Zr$_{4}$Pt$_{2}$Pd$_{2}$AlGa$_{3}$ (space group Imm2) by r2SCAN → average distance from Al to its 11 nearest neighbors 2.871 Å
Fe$_{2}$Cu$_{4}$Al$_{5}$In$_{3}$ (space group C2) by r2SCAN → average distance from Al to its 11 nearest neighbors 2.776 Å, average distance from In to its 11 nearest neighbors 2.822 Å
FeAl$_{2}$Cd$_{4}$ (space group C2/m) by r2SCAN → average distance from Al to its 11 nearest neighbors 2.954 Å, average distance from Cd to its 11 nearest neighbors 3.013 Å